Calculations on CuCo5 in Cmmm (+1.5% biaxial strain in the (100) plane) with MACE-MPA-0 (machine-learned potential) yield a strain energy of 3.432 meV per atom and a direction-averaged in-plane stress σ_ip (positive for tension) of 3.152 GPa.